When CsAsTeO6 (P312) is calculated with r²SCAN, the volume per atom is 16.8 Å³ per atom.
We ran r²SCAN on Tl3Bi2Mn2Br13 (P1) and found that its volume per atom is 35.4 Å³ per atom.
When K2NiF5 (P4/mmm) is calculated with HSE, the volume per atom is 16.7 Å³ per atom.
We ran r2SCAN+rVV10 on PbBi2O4Br2 (Cmce) and found that its volume per atom is 20.7 Å³ per atom.
When PtIn4Te2 (I4/mcm) is calculated with r²SCAN, the volume per atom is 26.4 Å³ per atom.
We ran r²SCAN on YFeNi (Imma) and found that its volume per atom is 16.1 Å³ per atom.
When SrIr2Ge2 (I4/mmm) is calculated with r²SCAN, the volume per atom is 19.0 Å³ per atom.
When Zr2Cu8Be9 (R-3m) is calculated with r²SCAN, the volume per atom is 10.9 Å³ per atom.